| Crystal | Symmetry | System | Functional | Remark | Result |
|---|---|---|---|---|---|
| SrBiCoSbO6 | R3 | - | r²SCAN+U | - | atomic volume 14 Å3/atom |
| MgAgBi(210) | Pnma | - | r²SCAN+rVV10 | - | surface energy 0.5 J/m² |
| Nb3Mn3AlSi2 | P-62m | - | r²SCAN | - | density 6.46 g/cm3; energy relative to competing phases 56 meV atom⁻¹; E_coh 5.11 eV/atom; Fermi-level density of states 0.48 per eV per atom |
| scheelite-type hafnium germanate | - | - | r²SCAN | - | rigidity modulus 104.1 GPa; Young's modulus E 272 GPa |
| Fe3Ni13 | P-6m2 | - | r²SCAN | - | atomic volume 11 Å3/atom |
| Ba5C2F2 | R-3m | - | r²SCAN | - | enthalpy of formation -1.3 eV/atom |
| Ge3N4 | P31c | (21-30) surface | r²SCAN | may be polar | surface energy 2.2 J/m² |
| Y2IrO5 | P21/c | - | r²SCAN | - | calculated energy band gap 0.3 eV |
| Y2Mn2Te5 | C2/m | - | r²SCAN+rVV10 | - | density 5.73 g/cm3; energy relative to competing phases 30 meV atom⁻¹; E_coh 4.28 eV/atom |
| Rb3AgO | P6_3/mmc | - | derived from r²SCAN and from the RPA on the volume (on r²SCAN's orbitals) | - | relative contraction on going to the RPA 3.4 % |
| WP | I41md | - | the RPA on formation and cohesion (on r²SCAN's orbitals) | - | random-phase-approximation (RPA) formation energy -0.37 eV/atom; E_coh (RPA) 6.26 eV/atom |
| Er2LuC2 | P-3m1 | - | r²SCAN | - | enthalpy of formation -0.4 eV/atom |
| CuAu-I-type MnRh | - | - | GGA-PBEsol | - | enthalpy of formation -0.2 eV/atom |
| ZrV2O6 | C2/m | - | r²SCAN+U | - | net spin moment 0.0 μB/atom |
| WRe4OsC3 | Cmc21 | - | r²SCAN | - | bulk modulus K 415 GPa |
| CoGaSb2 | P1 | - | r²SCAN+rVV10 | the magnetic order is undecided | largest local moment 0.43 μ_B; magnetization 0.01 T; Fermi-level spin polarization magnitude 25 %; energy of the lowest non-ferromagnetic order relative to the ferromagnetic state 0.0 meV per magnetic atom |
| RhVS4 | Pnma | - | HSE06+D3 | - | atomic volume 16 Å3/atom |
| Ba3Cu2Ga | Cmcm | - | r²SCAN | - | enthalpy of formation -0.1 eV/atom |
| CsK2LiGe2Si2 | P212121 | - | r²SCAN | - | density 2.81 g/cm3; energy relative to competing phases 5 meV atom⁻¹; E_coh 2.89 eV/atom |
| YbCuO2 | P4/mmm | - | r²SCAN | the magnetic order is undecided | largest local moment 0.46 μ_B; magnetization 0.12 T; Fermi-level spin polarization magnitude 89 %; energy of the lowest non-ferromagnetic order relative to the ferromagnetic state 0.0 meV per magnetic atom |
| BaRh2SiS6 | P-1 | - | r²SCAN | - | atomic volume 23 Å3/atom |
| ScSnSbS5 | P2_1/m | - | r²SCAN+rVV10 | - | atomic volume 24 Å3/atom |
| Co2NiGa4 | I4/mmm | - | r²SCAN | - | atomic volume 13 Å3/atom |
| CoTi2Te5 | P21/m | - | r²SCAN+rVV10 | the magnetic order is undecided | net spin moment 0.0 μB/atom |